Compound; Space group; Case; Method; Remark; Result
GeSi3O8; C2/m; +2% biaxial strain in the (100) plane; DFT-r2SCAN; -; "harmonic mean of the directional hole effective masses 1.296 m_0; strain energy 11.72 meV per atom; direction-averaged in-plane stress σ_ip (positive for tension) 11.41 GPa"
SnPbCa2O6; Pmm2; -; DFT-PBEsol; doubtful; harmonic mean of the directional hole effective masses 1.676 m_0
ordered WSe0.25S1.75; Cm; -2.4% (100) biaxial strain; DFT-PBE; -; harmonic mean of the directional hole effective masses 0.759 m_0
ordered AlP0.75As0.25; R3m; sheared by +4.5% between the [1-100] and [0001] axes; BLYP; -; "harmonic mean of the directional hole effective masses 0.338 m_0; strain energy 6.119 meV per atom; tangential stress 1.946 GPa"
Al2Y3BN6; P3m1; -; DFT-PBE; -; harmonic mean of the directional hole effective masses 3.436 m_0
ZnCdSe2; P3m1; +3.6% biaxial strain in the (0001) plane, other dimensions held; DFT-r2SCAN; -; harmonic mean of the directional hole effective masses 0.279 m_0
In4Al2P3As3; P3m1; -; DFT-PBE; -; "harmonic mean of the directional hole effective masses 0.120 m_0; Voigt–Reuss–Hill shear modulus 31.49 GPa; Hill-averaged Young's modulus 80.32 GPa; elastic constant C11 104.4 GPa; elastic constant C12 41.33 GPa"
Ta3LuO9; P2_1/m; -; DFT-r2SCAN; doubtful; harmonic mean of the directional hole effective masses 1.192 m_0
BiTiBaNaO6; F-43m; -; DFT-PBE; doubtful: the gap is so narrow that the bands may be inverted; harmonic mean of the directional hole effective masses 1.427 m_0
Bi4Mg4SrBa; P-3m1; +2.4% strain along [1-100], no Poisson relaxation; DFT-PBEsol; doubtful: the gap is so narrow that the bands may be inverted; harmonic mean of the directional hole effective masses 0.064 m_0
Mg3Al3InSc2O12; Cm; +1% (001) biaxial strain; DFT-PBEsol; doubtful; harmonic mean of the directional hole effective masses 2.311 m_0
MgSiO3; C2/m; +2.25% uniaxial strain along [010]; DFT-PBE; doubtful; harmonic mean of the directional hole effective masses 2.612 m_0
Al2ScYN4; R-3m; -; DFT-PBE; doubtful: the gap is so narrow that the bands may be inverted; harmonic mean of the directional hole effective masses 0.408 m_0
ordered Ga0.5Al0.5N; P3m1; -0.75% [0001] uniaxial strain; DFT-PBE; -; "harmonic mean of the directional hole effective masses 0.742 m_0; strain energy 0.678 meV per atom; σ_uniaxial (tensile > 0) -2.479 GPa"
W2Ba3O9; R-3c; sheared by +2.25% between the [1-100] and [0001] axes; DFT (LDA); -; "harmonic mean of the directional hole effective masses 3.362 m_0; strain energy 0.470 meV per atom; tangential stress 0.482 GPa"
Al3P2As; Cm; same cell size and shape as Ga3P2As; DFT-r2SCAN; -; harmonic mean of the directional hole effective masses 0.421 m_0